Ca₃Ge₀.₀₉₅Sn₀.₉₀₅O in #221, disordered solid solution | r2SCAN meta-GGA | volume 22.2 Å³ per atom
β-AgVO3 in Cm, interstitial V | r²SCAN with HSE06 band edges | unpaired electrons (charge +5) 0.00 | unpaired electrons (charge +4) 1 | unpaired electrons (charge +3) 2 | unpaired electrons (charge +2) 3 | unpaired electrons (charge +1) 4
wurtzite-derived BeSiN₂, neutral N-site vacancy, Wyckoff position 4a at (0.08, 0.62, 0.37), N-rich limit | r2SCAN meta-GGA | formation energy 6.34 eV
trigonal Ba₅Pt₂O₉ in #150, Ba interstitial | HSE06 hybrid DFT (remark: further charges may be stable) | transition level above valence band (+2/0) 1.86 eV | transition level below conduction band (+2/0) 1.82 eV